Simulation summary

Crystal	Case	Method	Remark	Zn 2p chemical shift in binding energy, referenced to the average of all Zn sites in the defect-free film [eV]
amorphous In-Ga-Zn oxide (In:Ga:Zn = 2:2:1)	Zn atom (neighbours O at 1.88, 2.01 and 2.14 Å; H at 1.61 Å; nearest metal In at 3.27 Å; 1.61 Å from the defect) at interstitial H (charge -1; as H on metal; nearest metals Zn at 1.6 Å, In at 2.1 Å, Ga at 2.7 Å, In at 2.8 Å and In at 3.3 Å)	LAK ΔSCF on r2SCAN geometries	not checked against measurements; a learned potential made the glass; usually not the lowest form at this charge; includes a lasting rearrangement of the glass; without the cell's charged background, about 0.2 eV higher per unit of positive charge	-0.16